Calculated properties

crystal	system	theory	remark	result
amorphous In-Zn oxide (In:Zn = 5:1)	In atom (bonded to 4 O and 1 H; to 5 O without the defect; 2.01 Å from the defect) at an O vacancy with one H 3.4 Å away (charge -1; as H on metal; the missing O was bonded to 3 In and 1 Zn; the metals nearest to the vacant site are In at 1.7 Å, In at 2.0 Å, In at 2.4 Å, In at 2.5 Å and Zn at 3.7 Å)	HSE06 on r2SCAN geometries	such values missed their lab check, which had only other elements; a learned potential made the glass; the structure isn't a minimum in HSE06; it may ionize in a larger cell; metals trap two of the electrons, and in HSE06 such forms are almost never as stable as charge +1	¹¹⁵In NQCC (C_Q) 142 MHz
a-InGaO (In:Ga = 1:1)	In atom (bonded to 5 O and 1 H; to 5 O without the defect; 2.02 Å from the defect) at an O vacancy with one H 2.4 Å away (charge -1; as H on metal; the missing O was bonded to 1 In and 2 Ga; the metals nearest to the vacant site are Ga at 1.3 Å, In at 1.9 Å, Ga at 2.2 Å, Ga at 3.6 Å and In at 3.6 Å)	LAK on r2SCAN geometries	such values missed their lab check, which had only other elements; a learned potential made the glass; metals trap two of the electrons, and in HSE06 such forms are almost never as stable as charge +1	¹¹⁵In NQCC (C_Q) 266 MHz
a-In–Ga–Zn–O with cation ratio In:Ga:Zn = 4:1:1	In atom (bonded to 6 O; 3.57 Å from the defect) at an O vacancy holding one H (charge +1; as H on metal; the missing O was bonded to 2 In, 1 Ga and 1 Zn; nearest metals Ga at 1.6 Å, Zn at 2.1 Å, In at 2.4 Å, In at 2.5 Å and Ga at 3.2 Å)	r2SCAN meta-GGA	such values missed their lab check, which had only other elements; a learned potential made the glass	¹¹⁵In NQCC (C_Q) -162 MHz; EFG asymmetry parameter η 0.67
a-In–Ga–Zn–O with cation ratio In:Ga:Zn = 10:1:1	In atom (bonded to 5 O and 1 H; to 5 O without the defect; 2.13 Å from the defect) at an O vacancy holding one H (charge -1; as H on metal; the missing O was bonded to 3 In and 1 Ga; nearest metals In at 1.8 Å, Ga at 1.9 Å, In at 2.4 Å, In at 2.8 Å and In at 3.4 Å)	r2SCAN meta-GGA	such values missed their lab check, which had only other elements; a learned potential made the glass; it may ionize in a larger cell; metals trap two of the electrons, and in HSE06 such forms are almost never as stable as charge +1	¹¹⁵In NQCC (C_Q) -300 MHz; EFG asymmetry parameter η 0.25
amorphous In-Ga-Zn oxide (In:Ga:Zn = 3:2:1)	In atom (bonded to 6 O at 2.09 to 2.44 Å), defect-free, quenched sample 4	r2SCAN meta-GGA	such values missed their lab check, which had only other elements; a learned potential made the glass	¹¹⁵In NQCC (C_Q) -183 MHz; EFG asymmetry parameter η 0.66
amorphous In-Ga oxide (In:Ga = 3:1)	In atom (bonded to 7 O; 3.88 Å from the defect) at interstitial H (charge -1; as H on metal; nearest metals Ga at 1.6 Å, Ga at 2.9 Å, In at 2.9 Å, In at 3.0 Å and Ga at 3.2 Å)	HSE06 on r2SCAN geometries	such values missed their lab check, which had only other elements; a learned potential made the glass; usually not the lowest form at this charge	¹¹⁵In NQCC (C_Q) 204 MHz
a-InZnO (In:Zn = 2:1)	In atom (bonded to 6 O; 3.99 Å from the defect) at an O vacancy holding one H (charge -1; as H on metal; the missing O was bonded to 3 In and 1 Zn; nearest metals In at 1.8 Å, In at 2.3 Å, Zn at 2.7 Å, In at 3.7 Å and In at 3.8 Å)	LAK on r2SCAN geometries	such values missed their lab check, which had only other elements; a learned potential made the glass; it may ionize in a larger cell; metals trap two of the electrons, and in HSE06 such forms are almost never as stable as charge +1	¹¹⁵In NQCC (C_Q) 193 MHz
a-In–Ga–Zn–O with cation ratio In:Ga:Zn = 3:1:1	In atom (bonded to 5 O; 2.98 Å from the defect) at interstitial H (charge -1; as a hydroxyl; nearest metals In at 2.4 Å, In at 2.7 Å, In at 2.7 Å, In at 3.0 Å and Ga at 3.2 Å)	HSE06 on r2SCAN geometries	such values missed their lab check, which had only other elements; a learned potential made the glass; the structure isn't a minimum in HSE06; it may ionize in a larger cell; metals trap two of the electrons, and in HSE06 such forms are almost never as stable as charge +1	¹¹⁵In NQCC (C_Q) 221 MHz